Q: What does r²SCAN give for the Ru-Pd-Pt compound RuPd$_{2}$Pt$_{8}$ (space group No. 12)?
A: The elastic stiffness constant C$_{11}$ is 343 GPa, the elastic stiffness constant C$_{12}$ is 206 GPa, the elastic stiffness constant C$_{13}$ is 162 GPa, the elastic stiffness constant C$_{22}$ is 309 GPa, the elastic stiffness constant C$_{23}$ is 199 GPa and the elastic stiffness constant C$_{33}$ is 342 GPa.

Q: What does r²SCAN+U give for chromium niobium oxide (CrNb$_{2}$O$_{6}$) (space group No. 136)?
A: The magnetic moment is 0.00 μB/atom.

Q: What does r²SCAN give for BaSr2Au6 (space group P6/mmm)?
A: The unscreened free-carrier plasma energy ħω_p is 4.73 eV, the minimum unscreened plasma energy over polarizations is 3.67 eV, the lowest plasmon energy is 7.65 eV, the plasmonic figure of merit −ε′/ε″ at 633 nm is 0.12, the solar absorptance of an opaque sample is 48 % and the visible transmittance T$_{vis}$ at a film thickness of 10 nm is 41 %.

Task: estimate the r²SCAN result for Sr3Ag7Al2 (space group R-3m).
Answer: worst-axis ρ$_{0λ}$ 22.5 ×10⁻¹⁶ Ω m²

Task: estimate the r²SCAN result for BaGa4O7 (space group Pmn21).
Answer: electron effective mass along c 0.36 m0, m$_{e}$* along a 0.37 m0 and b-axis electron effective mass 0.37 m0

Q: What does r²SCAN+rVV10 give for C$_{17}$H$_{10}$F$_{6}$N$_{2}$NiOS$_{2}$ (space group No. 2)?
A: The ⟨V$_{Bader}$⟩(N) is 14.6 Å^3, the ⟨V$_{Bader}$⟩(H) is 5.7 Å^3, the ⟨V$_{Bader}$⟩(Ni) is 14.0 Å^3, the ⟨V$_{Bader}$⟩(C) is 9.4 Å^3, the ⟨V$_{Bader}$⟩(O) is 16.9 Å^3 and the ⟨V$_{Bader}$⟩(S) is 26.4 Å^3.

Q: What does r²SCAN give for the Ti-Nb-Au compound Ti$_{6}$Nb$_{5}$Au (space group No. 71)?
A: The Ti-3d N(E$_{F}$) per eV per Ti atom is 1.30, the Nb-4d N(E$_{F}$) per eV per Nb atom is 1.20 and the Au-5d N(E$_{F}$) per eV per Au atom is 0.12.

Task: estimate the r²SCAN+rVV10 result for Ba2Zr6BBr17 (space group I4/m).
Answer: centroid of the occupied Br 4p PDOS (E$_{VBM}$ = 0) -3.71 eV